DFT results

Compound; Space group; Case; Method; Strain energy E_s [meV per atom]; ⟨σ_∥⟩ (tension positive) [GPa]
HfMoWTiO8; Pmmm; -2% biaxial strain in the (100) plane; PET-OMat-S (machine-learned potential); 9.281; -6.383